RbBiF₆ in P4₂/mcm by PBE0 -> calculated band gap Eg 6.48 eV
chalcopyrite BeSiN2 in I-42d by hybrid DFT (HSE06) -> calculated band gap Eg 4.87 eV
U₃P₃S in R3c by DFT (r2SCAN) -> calculated band gap Eg 0.00 eV
CuInGeSe₄ in I4̄ by hybrid DFT (HSE06) -> calculated band gap Eg 1.74 eV [lab value: CuInGeSe4 (tetragonal): band gap 1.3 eV]